{"compound": "epsilon-Ag3Sn", "system": "(0 0 1) facet, thickness t = 5.3 Å", "method": "MACE-MPA-0 (machine-learned potential)", "surface energy [J/m2]": 0.53}
{"compound": "Fe2GeS2Se", "space_group": "Pc", "system": "(0 1 0) facet, thickness t = 5.6 Å", "method": "MACE-MPA-0 (machine-learned potential)", "surface energy [J/m2]": 0.92}